Calculated properties

Q: What does r²SCAN+rVV10 give for α-quartz SiO2(10-10) with 7.6 vicinal silanols per nm², after adsorbing 6.1 HCl per nm² (surface unit cell of 1.31 nm²) (remark: from a provisional projection)?
A: The mean ICOHP per H–Cl bond, added H with 1 Cl neighbours is -7.44 eV and the avg. H-Cl bond order from ICOBI, added H on 1 Cl is 0.82.

Task: estimate the PBEsol on r²SCAN geometries result for one excess Pt atom in hydrogenated a-SiCN at 39 at.% H (mean over the most stable site of each cell) (remark: not checked against measurements; the glass is a bond-switching model).
Answer: ε(0/+2) − Ev 0.42 eV and ε(−1/0) − Ev 2.86 eV

Q: What does r²SCAN+rVV10 on r²SCAN geometries give for interstitial Au in amorphous InGaZnO4 (q = +1 e, averaged over the simulation cells) (remark: not checked against measurements; a learned potential made the glass)?
A: The overall barrier to travel 10 Å from the most stable position is 2.52 eV.

Task: estimate the r²SCAN result for S_{i} in titanium trialuminide in #139 (lowest-energy site, S coordinated by 2 Ti and 4 Al).
Answer: minimum S-Ti distance 2.18 Å, minimum S-Al distance 2.24 Å and S offset from the nearest ideal Ti position 1.91 Å

Q: What does ωB97M-V//ωB97X-D3(BJ) give for gaseous Zr(OMe)3(SMe2) (name: (dimethyl sulfide)trimethoxozirconium) (remark: not checked against measurements)?
A: The adiabatic ionization potential is 4.34 eV.

Q: What does r²SCAN give for an O atom (bonded to 2 In and 2 Zn; to 1 In and 3 Zn without the defect; 3.03 Å from the defect) at an O vacancy with one H 3.9 Å away (charge -1; as H on metal; the missing O was bonded to 1 In and 3 Zn; the metals nearest to the vacant site are In at 1.7 Å, Zn at 1.8 Å, In at 2.4 Å, In at 2.5 Å and Zn at 3.2 Å) in amorphous In-Zn-O with In:Zn = 1:2 (remark: not checked against measurements; a learned potential made the glass; it may ionize in a larger cell; metals trap two of the electrons, and in HSE06 such forms are almost never as stable as charge +1; includes a lasting rearrangement of the glass; without the cell's charged background, about 0.2 eV higher per unit of positive charge; with the core hole its sign may differ)?
A: The initial-state O 1s core-level shift (CLS) from the mean O binding energy in the defect-free film is 0.01 eV and the initial-state O 1s core-level binding energy shift relative to the same atom in the defect-free structure is 0.05 eV.

Q: What does HISS give for interstitial C near the interface of SiO2 on 4H-SiC(1-100) (6.2 Å into the 4H-SiC from interface 2, bonded to 1 C + 2 Si at charge +2, bonded to 4 Si at charge -2) (remark: one site in one model; the same calculation in HSE06 missed its lab check)?
A: The position of the +2/+1 charge transition level relative to the valence-band maximum of 4H-SiC is 0.97 eV and the position of the +1/0 charge transition level relative to the valence-band maximum of 4H-SiC is 1.72 eV.

Task: estimate the r²SCAN+rVV10 result for the reaction Si-H + HBr → Si-Br + H2 of one molecule with one Si-H bond in hydrogenated a-SiCN containing 21 atom % H (Si46N32C26H28 supercell) (for a single site chosen for its low-energy transition state, bond length 1.49 Å, the Si under attack bound to 1 H and 3 C and the departing H to 1 Si) (remark: the glass is a bond-switching model; this glass's gap and easiest reactions may be those of defects).
Answer: ΔZPE of the pre-reaction complex (vs. free molecule + bare glass) 0.04 eV, ZPE correction to the TS energy (relative to the gas-phase molecule and the empty glass) 0.01 eV and change in zero-point energy on reaction, from the free gas and the empty glass to the reacted glass and the free by-product -0.10 eV

Q: What does HSE give for Li on Zn's site next to Na on Zn's site in wurtzite ZnO in P63mc (in its lowest form at each charge) (remark: the pair may not be bound; its two charges lie on unlike sites or axes; not checked against measurements)?
A: The Fermi level above EV at which the stable charge state changes between -1 and -2, for a hydrostatic volume change of -1.5% is 1.075 eV, the Fermi level above EV at which the stable charge state changes between -1 and -2, for a hydrostatic volume change of +1.5% is 1.110 eV, the CTL (-1/-2) referenced to the valence band edge, -2% in-plane biaxial strain on (001) is 1.094 eV, the CTL (-1/-2) referenced to the valence band edge, +2% in-plane biaxial strain on (001) is 1.092 eV, the CTL (-1/-2) from the valence band edge at -1% strain, [100] uniaxial loading, most favourable orientation is 1.086 eV and the CTL (-1/-2) from the valence band edge at +1% strain, [100] uniaxial loading, most favourable orientation is 1.083 eV.

Task: estimate the LAK on r²SCAN geometries result for an O atom (bonded to 1 In and 2 Zn; 3.44 Å from the defect) at interstitial H (charge -1; as a hydroxyl; nearest metals Ga at 2.6 Å, Ga at 2.7 Å, In at 2.7 Å, In at 2.8 Å and In at 3.2 Å) in amorphous multicomponent oxide with In, Ga and Zn cations in a mole ratio of 3:1:1 (remark: such values missed their lab check; a learned potential made the glass; metals trap two of the electrons, and in HSE06 such forms are almost never as stable as charge +1).
Answer: C_Q (e²qQ/h) of ¹⁷O 4.66 MHz

Q: What does harmonic transition-state theory on RPBE//rev-vdW-DF2 give for the reaction HCl* + O* → OH* + Cl* on Si/Ti-terminated Ti5Si3(0001) (remark: the program warned about an electronic state; an adsorbed atom has sunk below the surface)?
A: The base-10 logarithm of the per-site forward rate constant in s⁻¹ at 200 °C and unit coverages is 12.0, the base-10 logarithm of the per-site forward rate constant in s⁻¹ at 300 °C and unit coverages is 12.1 and the base-10 logarithm of the per-site forward rate constant in s⁻¹ at 400 °C and unit coverages is 12.1.

Q: What does PBEsol on r²SCAN geometries give for interstitial In in amorphous Zr2Al2O7 (Fermi energy at midgap) (remark: not checked against measurements; a learned potential made the glass)?
A: The most stable charge state is 3 e.